Simulation summary

formula & space group & system & theory & remark & result \\
\hline
V₅Cr & #65 & - & r²SCAN+rVV10 & - & volume 12.8 Å³/atom \\
BaPb₃O₄ & #107 & -0.75% uniaxial strain along [100] & GGA-PBEsol & - & static permittivity 16.9 \\
Ta₂Si₃Ge₅ & #160 & - & DFT-LDA & doubtful: it includes the strain energy of another functional's geometry & energy of formation 0.52 eV/atom \\
fluorite-type PtAl₂ & - & -3.6% uniaxial strain along [001] & PET-OMAD-S (machine-learned potential) & - & energy relative to the unstrained cell 7.477 meV/atom; uniaxial stress, positive in tension -3.852 GPa \\
GaB3As4 & P-3m1 & - & SevenNet-l3i5 (machine-learned potential) & - & volume 15.3 Å³/atom \\
TiIrCoGe & I-4m2 & +2% uniaxial strain along [001], other dimensions held & r²SCAN & - & mean distance to the nearest neighbour 2.649 Å; shortest distance from Ti to its first shell of neighbours 2.649 Å; longest distance from Ti to its first shell of neighbours 2.739 Å \\
Rb₂Cu₂HfS₄ & #21 & +3% uniaxial strain along [001], other dimensions held & r²SCAN & without LO-TO splitting & top optical phonon 384 cm-1 \\
FeCoNi2 & P4/mmm & -1% biaxial strain in the (001) plane & HSE & without LO-TO splitting & top optical phonon 301 cm-1 \\
CdCuGe₂P₄ & #82 & - & PET-OMat-S (machine-learned potential) & without LO-TO splitting & top optical phonon 354 cm-1 \\
Na₃AgBr₃I & #221 & - & GGA-PBEsol & - & shear modulus (Hill average) 11.63 GPa; Young's modulus (Hill average) 30.39 GPa; elastic constant C11 50.69 GPa; elastic constant C12 14.02 GPa; elastic constant C44 8.50 GPa; highest zone-centre vibration of the computed cell 208.4 cm⁻¹ \\
InGaAl₂SbAs₃ & #8 & - & optB88-vdW & doubtful: it includes the strain energy of another functional's geometry & energy of formation -0.34 eV/atom \\
YSeI & #59 & -3% biaxial strain in the (001) plane, other dimensions held & HSE06+D3 & - & calculated band gap 2.87 eV \\